Task: estimate the r²SCAN result for Pt2Ge2TeSe (P21) (+1% uniaxial strain along [010]).
Answer: volume 19.8 Å^3/atom

Task: estimate the HSE06 result for Zn6S3Se2Te (R3m).
Answer: calculated bandgap energy 1.27 eV

In the lab, unstrained Zn3P2 (P42/nmc) shows a band gap of 1.5 eV (300 K, direct).
Task: estimate the LDA result for α-trizinc diphosphide (+1.2% uniaxial strain along [001]).
Answer: calculated minimum direct band gap 0.170 eV

Q: What does N12 give for Sb₄Te₃ (R-3m) (-4.5% uniaxial strain along [11-20], other dimensions held)?
A: The strain energy is 15.20 meV/atom and the σ_uniaxial (tensile > 0) is -3.433 GPa.